## hydrogenated a-SiCN containing 39 atom % H (Si36N22C28H54 supercell), reaction Si-CH3 + HF → Si-F + CH4 of one molecule with one Si-CH3 bond, at one 1.87 Å bond picked for a low transition state, with the attacked Si bonded to 2 N and 2 C, and the leaving C to 3 H and 1 Si at angles of 110°, 111° and 113° to the bond
r2SCAN+rVV10 results
remark: the glass is a bond-switching model; other bonds change too
ZPE correction to the TS energy (relative to the gas-phase molecule and the empty glass): 0.01 eV

## clean Si(111)-2×2 with adatoms, band of the symmetric B-H stretch of BH3 bonded to Si (one mode per cell) at the reacting site after the step B2H6(g) → BH3* + BH3(g) (at an adatom and the nearest rest atom (bare Si and bare Si)), 1.5 nm² cell
r2SCAN+rVV10 results
remark: the product may have lower forms
bond length averaged over the stretching bonds: 1.216 Å
Cartesian IFC between the bonded atoms in the bond direction: 18.3 eV/Å²

## zero-bias MIM junction of FE Hf0.5Zr0.5O2(001) (Pca2_1) with Mo(110) on both sides, 8 cation planes thick, ordered alloy, bcc Mo strained to fit the film, abrupt single-domain model, polarization counted from cubic fluorite, with 1/2 F added for each outermost cation at its top interface, polarized toward the top interface, at the interface that the polarization points toward
r2SCAN+rVV10 results
remark: not checked against measurements
signed distance from the film's outermost cation plane to its outermost oxygen atom (outward positive): 1.30 Å

## m-Hf0.5Zr0.5O2 (001) slab in vacuum (P21/c, 6 cation layers), Hf and Zr in alternate planes, with 2 HF taken up on each face per 27 Å² cell
r2SCAN+rVV10 results
remark: not checked against measurements
surface stress f_xx (x along the 5.11 Å cell edge, tensile > 0): -0.40 N/m
transverse surface stress (90° to the 5.11 Å cell axis, tensile > 0): 0.25 N/m
absolute value of the shear surface stress τ_xy with x parallel to the 5.11 Å lattice vector: 0.60 N/m

## tetragonal Al2Cu [I4/mcm, tetragonal], chlorine trapped by the aluminum vacancy, Cl next to 4 Al and 2 Cu
r2SCAN results
shortest Cl-Al interatomic distance: 2.38 Å
shortest Cl-Cu interatomic distance: 2.85 Å
distance from Cl to the nearest ideal Al lattice site (vacant): 1.31 Å

## Ti(NMe2)4 adsorbed on hydroxylated anatase TiO2(001), with 4.7 terminal OH per nm², coverage 0.78 per nm², intact
r2SCAN+rVV10 results
remark: not checked against measurements; the real surface's reconstruction is left out; at best metastable, as a reacted form is lower in r2SCAN+rVV10
adsorption energy E_ads (negative = exothermic): -1.53 eV

## an interstitial O2 molecule in amorphous InGaZnO4 of low density (5.24 g/cm³), at a site beside a void where it rests at charge 0 as a triplet O2 molecule, with O bonded to no metal, and O bonded to no metal
HISS results
remark: a learned potential made the glass; not checked against measurements, and a related check on crystals missed; one site in one model
effective electron–electron correlation energy U: 0.02 eV

## non-crystalline In–Ga–Zn oxide with [In]:[Ga]:[Zn] = 3:1:2, In atom (with a share of the trapped electrons; neighbours O at 2.05, 2.08, 2.27, 2.33 and 2.59 Å; nearest metal In at 2.82 Å; 3.59 Å from the defect) at interstitial H (charge -1; as a hydroxyl; nearest metals Zn at 2.2 Å, In at 2.5 Å, In at 2.7 Å, Ga at 3.3 Å and Ga at 3.3 Å)
HSE06 ΔSCF on r2SCAN geometries results
remark: not checked against measurements; a learned potential made the glass; the structure isn't a minimum in HSE06; it may ionize in a larger cell; metals trap two of the electrons, and in HSE06 such forms are almost never as stable as charge +1; includes a lasting rearrangement of the glass; without the cell's charged background, about 0.2 eV higher per unit of positive charge
E_B(In 3d) − ⟨E_B(In 3d, defect-free film)⟩: -0.22 eV